Calculated properties

We ran HSE06 (partly with r2SCAN force constants) + T-matrix and Boltzmann transport on P on O's site in monoclinic HfO2 [P21/c] (threefold O site, charge -1, P relaxed off the site, no free-carrier scattering, 1e20 defects/cm³, averaged over directions) (remark: the same calculation in r2SCAN missed its lab check on dopants that give free carriers; the host's anharmonic force constants fit less well than usual) and found that its LTC at 300 K with the defect modelled solely by its mass difference ΔM is 12.9 W/(m·K).
When Ir thermal ALD (Ir(EtCp)(COD)/purge/N2H4/purge) on Ir(211) (doses: 10 Pa for 2 s then 100 Pa for 10 s, with 5 s purges, cod: 1,5-cyclooctadiene) is calculated with a mean-field microkinetic model on r2SCAN+rVV10//rev-vdW-DF2 (worse than guessing on published processes) (remark: this model missed its lab check; every site acts as a step edge in the model; the precursor already loosens a ligand as it lands; the model has no sink for the precursor's carbon, so any that stays limits growth; no sign that the precursor is stable), the upper temperature limit of the ALD window (scanned from 50 to 400 °C) is 400 °C.
We ran optB88-vdW//rev-vdW-DF2 on the reaction Hf(MeCp)2* → Hf(cyclo[C(CH2)CHCHCHCH])(MeCp)* + H* on Si-terminated HfSi(210) (axes b < c < a) (remark: the same calculation in rev-vdW-DF2 missed its lab check; the barrier may be too low, as DFT didn't follow the whole path) and found that its intrinsic activation energy of the surface step, from the adsorbed reactant is 0.91 eV.
When substitutional Pd at the Ni site 4.2 Å below the Al/Ni-terminated NiAl(110) surface is calculated with RPBE on rescaled rev-vdW-DF2 geometries (remark: the same calculation in rev-vdW-DF2 missed its lab check on pure metals), the formation energy of substitutional Pd on the Ni site, referenced to solid Pd and ferromagnetic solid Ni is -0.20 eV.
When Cu migration by the vacancy mechanism in Pd2Si [P-62m] (on Pd's site, paired with a vacancy of Pd) is calculated with RPBE on r2SCAN geometries (remark: not checked against measurements; activation energies built on it missed their lab check), the migration barrier E_m (∥ [001]) is 0.80 eV, the upper bound on the migration barrier for three-dimensional diffusion is 0.84 eV and the E_saddle,max (solute hops) − E_min (solute–vacancy pair) is 0.73 eV.
We ran HSE06-D3(BJ)//r2SCAN+rVV10 on the etch step *Al + *NH2 + HCl(g) → *Al-Cl + NH3(g) (HCl turning NH2 into NH3; once the site has reacted with 1 HCl) on AlN(10-10) facet whose top Al atoms each carry one NH2 and whose top N atoms each carry one H (A_cell = 0.93 nm²) (remark: not checked against measurements) and found that its energy of adsorption before reaction (negative = favourable) is -0.35 eV.
When polar orthorhombic HfO2 (space group Pca2_1) with 3.12% of the cations replaced by Y and 3.12% by V (σ = 0, Hf30YVO64 SQS (one configuration), monodomain, direction 1 = longest axis, direction 3 = +P defined from the fluorite structure) is calculated with PBEsol (remark: not checked against measurements), the piezoelectric tensor component e33 is -1.57 C/m², the piezoelectric tensor component e31 is -2.46 C/m², the piezoelectric tensor component e32 is -1.80 C/m², the piezoelectric tensor component e15 is -0.37 C/m² and the piezoelectric tensor component e24 is 0.65 C/m².
When the Langmuir–Hinshelwood step Al(CH3)3Cl* + Rh(PF3)2* → Rh(CH3)(PF3)2* + Al(CH3)2Cl* on Rh(100) is calculated with harmonic transition-state theory on RPBE//rev-vdW-DF2 (remark: a bond is so stretched that an adsorbate may be little more than its pieces; only an estimate, as no saddle converged), the log10 of the reverse rate constant in s⁻¹ at 300 °C, per site at unit coverages is -1.4.
We ran HSE06 on r2SCAN geometries on a Zn atom (bonded to 4 O at 1.85 to 2.00 Å) in amorphous ternary oxide containing gallium and zinc in a mole ratio of 2 to 1 (quenched sample no. 4, free of defects) (remark: such values missed their lab check; a learned potential made the glass) and found that its QCC C_Q for Zn-67 is -17.4 MHz.
When the band of the rock of SiH2 bonded to N and O (one mode per cell) at the reacting site before the step O-SiH2(NEt2)* + H2O → O-SiH2(OH)* + HNEt2 (earlier: SiH2(NEt2)2 binds at O-H and loses NEt2 as HNEt2) on a-InGaZnO4 surface at a coverage of 6.9 OH/nm² (1.2 nm² per periodic cell) is calculated with rev-vdW-DF2 (remark: not checked against measurements; one small patch, and a learned potential made the glass), the infrared intensity per cell for polarization perpendicular to the surface is 11 km/mol.
We ran rev-vdW-DF2 on iPr-amd* + HCOOH* → HiPr-amd* + HCOO* on the Co(0001) surface (HiPr-amd: N,N'-diisopropylacetamidine, iPr-amd: N,N'-diisopropylacetamidinate) and found that its O-H bond length in the transition state (breaking bond) is 1.15 Å, its N–H distance in the transition state, forming bond is 1.44 Å, its magnitude of the imaginary frequency at the transition state in the rigid-slab approximation is 671 cm^-1, its q_ads(TS), net Bader charge is -0.62 e and its zero-point vibrational energy correction to the forward reaction barrier is -0.08 eV.
We ran B3LYP-D4/C-PCM on the fourth transition state in the aqueous cleavage of the Si-O bond of Si(OH)F2-OSiH3 (a cluster model of SiO2) by acid hydrolysis with H3O⁺ (6 further explicit waters, etchant at 1 mol/L, associative path; at this point: Si-O breaks) and found that its length of the Si–O bond to the leaving group is 2.201 Å and its modulus of the imaginary frequency ω_i is 137 cm^-1.
When I replacing Te in 2H-molybdenum(IV) telluride is calculated with HSE06 (remark: this method missed its lab check), the (+1/0) level relative to the valence band maximum is 0.78 eV, the donor ionization energy (+1/0) is 0.43 eV, the acceptor ionization energy (0/-1) is 1.07 eV and the (0/-1) level's depth below the conduction band minimum is 0.14 eV.
When In on Sn's site next to Nb on Sn's site in rutile SnO2 [P42/mnm] (charge +1, spin 1/2, about Cs symmetry, nucleus: Sn with 6 O at 2.05 to 2.08 Å, 4.77 Å from the atom with the most spin, mean of 2 alike) is calculated with PBEsol on HSE06 geometries (remark: the isotropic part lacks core polarization), the isotropic component of the tin-119 hyperfine tensor is 25.7 MHz and the axial component b of the tin-119 hyperfine tensor (A∥ = A_iso + 2b) is -0.18 MHz.
When the reaction CH3OH* → CH3* + OH* on Ru(0001) precovered with 11.8 O per nm² (1.02 nm² cell) is calculated with harmonic transition-state theory on optB88-vdW//rev-vdW-DF2 (remark: the same calculation in rev-vdW-DF2 missed its lab check on clean surfaces' barriers; the barrier may be too high, as the path starts above the reactants' lowest state), the log10 of the forward rate constant in s⁻¹ at 200 °C is -9.5, the log10 of the forward rate constant in s⁻¹ at 300 °C is -5.5, the log10 of the forward rate constant in s⁻¹ at 400 °C is -2.7, the log10 of the reverse rate constant in s⁻¹ at 300 °C, per site at unit coverages is -1.7 and the log10(reaction probability per collision from the gas) at 300 °C, site blocking by the layer ignored is -15.5.
When the aqueous cleavage of the In-O bond of [In(OH)3-OSi(OH)3]⁻ (a cluster model of a silicate of In) by HCl (3 further explicit waters, etchant at 1 mol/L, its parts already together, an alternative to the lowest path found, a path on which the metal first binds the new group) is calculated with ωB97M-V/C-PCM//B3LYP-D4 (remark: this method missed its lab check; the metal has fewer neighbors than in many solids, so may react far more easily than its film; the metal may hold too few waters; ωB97M-V's barriers on metals are below measured ones; forms with a further bridge, which can be much lower, were left out), the Δ‡G at 25 °C (greatest increase from the reactants or any preceding local minimum) is 34.5 kJ mol⁻¹.
When the complex formed by a missing O atom and Nb replacing Zr in m-zirconium(IV) oxide (charge -2, spin 1/2, on the O site with 4 Zr at a mean 2.21 Å, about C1 symmetry, nucleus: O with 2 Zr at 2.02 to 2.04 Å and 1 Nb at 2.07 Å, 2.07 Å from the atom with the most spin) is calculated with r2SCAN on HSE06 geometries (remark: in a test radical the isotropic part was over 25% off the all-electron value), the isotropic ¹⁷O hyperfine constant A_iso is -6.79 MHz and the A_dip(¹⁷O) (A∥ = A_iso + 2A_dip) is -4.97 MHz.
When gaseous Si(SiCl3) (name: (trichlorosilyl)silicon) is calculated with binary-encounter-Bethe (BEB) theory on G0W0 levels//ωB97X-D3(BJ) (remark: not checked against measurements), the total electron-impact ionization cross section Q_ion(50 eV) is 16.9 Å², the total electron-impact ionization cross section Q_ion(70 eV) is 17.1 Å², the total electron-impact ionization cross section Q_ion(100 eV) is 16.0 Å², the total electron-impact ionization cross section Q_ion(200 eV) is 11.9 Å², the total electron-impact ionization cross section Q_ion(500 eV) is 6.66 Å² and the total electron-impact ionization cross section Q_ion(1000 eV) is 3.95 Å².
We ran r2SCAN+rVV10 on a C atom (bonded to 2 H and O, and to O of the surface) of intact adsorbed HCHO on clean (0001) face of Al2O3 in the alpha phase (surface coverage 0.73 nm⁻²) and found that its bond length d(C-H) is 1.09 Å, its bond length d(C-O) is 1.36 Å, its bond length between adsorbate C and surface O is 1.54 Å and its height z (z = 0 at the top heavy atom of the adsorbate-free surface) is 1.5 Å.
When Hf(cyclo[C(CH2)CHCHCHCH])(CH3O)(MeCp)(CH3) adsorbed on Hf/N-terminated HfN(100) is calculated with rev-vdW-DF2 (remark: an adsorbate's ring lies on the surface, and has nearly left its metal), the Hf–H bond length in the adsorbate is 2.22 Å, the max. C-C bond length (adsorbate) is 1.49 Å, the Hf–O bond length in the adsorbate is 2.16 Å and the C–O bond length in the adsorbate is 1.41 Å.
When a single Sn adatom on bare CoSi2(111), ending in a Si-Co-Si trilayer is calculated with r2SCAN+rVV10, the nearest-neighbor Si distance at the lowest-energy site is 2.80 Å, the adatom height at the lowest-energy site, relative to the outermost atom of the clean surface is 1.62 Å, the Bader charge at the preferred adsorption site is 0.50 e and the adatom local spin magnetic moment, magnitude, by Hirshfeld analysis at the energetically most favorable site is 0.00 Bohr magnetons.
We ran r2SCAN+rVV10 on t-phase (P42/nmc) HfO2 with Al and Y dopants on 3.12% and 3.12% of the cation sites and compensating vacancies on 1.56% of the O sublattice (stress-free, Hf30AlYO63 SQS supercell, one configuration) (remark: this method missed its lab check; the tetragonal cell is distorted, and is tetragonal only on average) and found that its average clamped static dielectric constant is 31.2, its lowest principal low-frequency permittivity at constant strain, electronic plus ionic is 18.6, its intermediate principal static κ at fixed strain is 36.0 and its largest eigenvalue of the static dielectric tensor at fixed strain is 39.1.
We ran CCSD(T)//ωB97X-D3(BJ) on the gas-phase reaction AlFI2 + HI → AlI3 + HF and found that its reaction enthalpy ΔH_r (298 K) is 33.1 kJ mol⁻¹.
When an O atom (bonded to 3 In and 2 Zn; to 3 In and 1 Zn without the defect; 3.08 Å from the defect) at interstitial H (charge -1; as a hydroxyl; nearest metals In at 2.6 Å, Zn at 2.7 Å, In at 2.7 Å, Zn at 2.9 Å and Zn at 2.9 Å) in amorphous ternary oxide containing indium and zinc in a mole ratio of 1 to 3 is calculated with HSE06 on r2SCAN geometries (remark: such values missed their lab check; a learned potential made the glass; it may ionize in a larger cell; metals trap two of the electrons, and in HSE06 such forms are almost never as stable as charge +1; includes a lasting rearrangement of the glass; the sign means little, as η is near 1), the NQCC C_Q for ¹⁷O is 1.43 MHz.
When interstitial H near the interface of Al2O3 on In-terminated InAs(001) (0.1 Å into the amorphous Al2O3 from interface 2, the lower cation-terminated (001) face of InAs against Al2O3, bonded to 1 O at charge +1, bonded to 1 O at charge -1) is calculated with HSE06 (remark: one site in one model; includes a wider rearrangement of the stack; the H stays a proton, with its electrons on the stack's own atoms; a charge may be bound only by the small cell; an unsure charge correction; this method missed its lab check), the effective U for charge state 0 is -0.04 eV.
When adsorbed atomic Cu on the (100) surface of TiN [Fm-3m] (unreconstructed, with the step along [010], on the vicinal (501) surface with terraces 10.5 Å wide, one Cu per 8.4 Å of step, with Cu in the terrace's middle, bonded to 2 Ti of the terrace) is calculated with RPBE on rescaled PBEsol geometries (remark: not checked against measurements), the ΔE vs. lowest-energy terrace site is 0.00 eV.
We ran HSE06 on Bi replacing Zn in ZnTe (zinc telluride) [No. 216] (lowest formation energy configuration for each q) (remark: not checked against measurements) and found that its relaxation volume in charge state +1 with the Fermi level at the valence band maximum is 31.8 Å3, its relaxation volume (charge state +1, electron reservoir at the CBM) is 49.3 Å3, its sensitivity of the defect formation energy to biaxial tensile strain in the (001) plane, charge state +1, electron chemical potential at the VBM is -87 meV/% and its dE_f/dε (uniaxial stress ∥ [110], tensile ε > 0, q = +1, E_F = E_VBM) is -43 meV/%.
We ran rev-vdW-DF2 on r2SCAN+rVV10 geometries on one F atom on free-standing graphene with a six-atom hole (one ring) whose 6 rim atoms are replaced by N (at the transition state for passing through) and found that its net spin magnetisation is 0.98 Bohr magnetons.
When the complex formed by Ti replacing Si and C replacing Si in beta-trisilicon tetranitride (μ_tot(q = 0) = 0 μB, μ_tot(q = -1) = 1 μB, q = -1 in a metastable atomic configuration) is calculated with HISS (remark: this method missed its lab check), the acceptor ionization energy (0/-1) is 3.68 eV and the (0/-1) level's depth below the conduction band minimum is 2.94 eV.
We ran ωB97M-V//ωB97X-D3(BJ) on the gas-phase protolysis WH2Cp2 + HN(CH3)2 → WH(N(CH3)2)Cp2 + H2 (remark: this method missed its lab check on transition metals' reaction enthalpies) and found that its reaction enthalpy ΔH_r (298 K) is 39.6 kJ mol⁻¹, its Δ_rG(100 °C, 1 bar) is 58.4 kJ mol⁻¹, its Δ_rG(200 °C, 1 bar) is 63.1 kJ mol⁻¹, its Δ_rG(300 °C, 1 bar) is 67.4 kJ mol⁻¹ and its Δ_rG(400 °C, 1 bar) is 71.4 kJ mol⁻¹.
When an O atom (bonded to 1 Ga and 2 Zn; 3.90 Å from the defect) at interstitial H (charge -1; as a hydroxyl; nearest metals Zn at 2.4 Å, Zn at 2.5 Å, Zn at 2.5 Å, Ga at 2.5 Å and Zn at 2.9 Å) in non-crystalline In–Ga–Zn oxide with [In]:[Ga]:[Zn] = 1:1:2 is calculated with r2SCAN (remark: not checked against measurements; a learned potential made the glass; it may ionize in a larger cell; metals trap two of the electrons, and in HSE06 such forms are almost never as stable as charge +1; without the cell's charged background, about 0.2 eV higher per unit of positive charge; with the core hole its sign may differ), the ΔE_B(O 1s, initial state) with respect to the pristine-film O average is -0.40 eV and the defect-induced initial-state shift in the O 1s binding energy of the same atom is 0.11 eV.
We ran PBEsol on r2SCAN+rVV10 geometries on a shorted capacitor of polar (Pca21) Hf0.5Zr0.5O2 (001) between N-ended TiN(111) electrodes (8 cation planes thick, ordered alloy, rock-salt TiN strained to fit the film, abrupt single-domain model, polarization counted from cubic fluorite, with 1 O added for each outermost cation at its top interface, polarized toward the top interface) (remark: the same calculation in HSE06 missed its lab check; an electrode reconstructed) and found that its electron Schottky barrier height with polarization pointing away from the interface is 1.85 eV, its Schottky barrier for electrons Φ_Bn (P toward the contact) is 2.01 eV, its hole SBH at the interface on the tail side of the polarization vector is 2.18 eV and its p-type SBH (polarization into the interface) is 2.03 eV.